Computed values

Ru(0001) with a quarter monolayer of atomic oxygen adsorbed at hcp hollows in a (2×2) arrangement, surface Ru atom (bonded to O and 9 Ru, and to Zr of the adsorbate; 1.2 Å below the adsorbate-free surface's top heavy atom) beside intact adsorbed ZrCl4, coverage 0.99 × 10¹⁴ cm⁻²; r2SCAN on r2SCAN+rVV10 geometries; Bader charge of Ru (ground state) -0.04 e; Bader charge of Ru (with the core hole, counting its charge) -0.32 e